First-principles data

When a neutral Fe vacancy (site 3 of 4) in Fe15Co (Pm-3m) (32-atom cell, Co-rich) is calculated with SOGGA (remark: doubtful: it includes the strain energy of another functional's geometry), the E<sub>f</sub> is 2.60 eV. When a neutral N interstitial in Y2Sc5GaN8 (C222) (32-atom cell, from the pure elements) is calculated with r2SCAN meta-GGA, the E<sub>f</sub> is 1.51 eV. We ran HSE06 hybrid DFT on V<sub>C</sub><sup>0</sup> (next to 6 Hf) in Hf<sub>3</sub>MoC<sub>2</sub>Si<sub>2</sub> (P3m1, no. 156) (32-atom supercell, referenced to the pure elements) (remark: doubtful: it includes the strain energy of another functional's geometry) and found that its E<sub>f</sub> is 3.30 eV. When a neutral Ca-on-Mg antisite (4-fold site) in CaMg2AsSb (P3m1) (45-atom cell, from the pure elements) is calculated with TM (remark: doubtful: it includes the strain energy of another functional's geometry), the E<sub>f</sub> is -0.21 eV.